Computed values

We ran GGA-PBEsol on Ir4P4TeSe3 in R3, rhombohedral and found that its harmonic mean of the directional hole effective masses is 0.469 m₀, its GH is 114.0 GPa, its aggregate Young's modulus Y (VRH) is 284.4 GPa, its single-crystal elastic constant C11 is 339.1 GPa and its single-crystal elastic constant C12 is 113.5 GPa.
We ran GGA-PBEsol on KTlAg4Nb2S8 in Pm, monoclinic and found that its harmonic mean of the directional hole effective masses is 1.124 m₀.
We ran LDA on HfZrSn2S8 in Cm, monoclinic (remark: doubtful) and found that its harmonic mean of the directional hole effective masses is 0.895 m₀.
When Ra3SrO4 in Cmmm, orthorhombic is calculated with LDA, the harmonic mean of the directional hole effective masses is 0.822 m₀.
When Ge5SSe2Te2 in R3m is calculated with GGA-PBEsol, the harmonic mean of the directional hole effective masses is 0.112 m₀.
When Sr2ZnO2Br2 in C2/m is calculated with r²SCAN, the harmonic mean of the directional hole effective masses is 1.819 m₀.
When BeAgAuGeS4 in I-4, tetragonal is calculated with GGA-PBEsol (remark: doubtful: the gap is so narrow that the bands may be inverted), the harmonic mean of the directional hole effective masses is 0.189 m₀.
We ran r²SCAN on Ca2GeSiN4 in I-4 (remark: doubtful) and found that its harmonic mean of the directional hole effective masses is 1.092 m₀.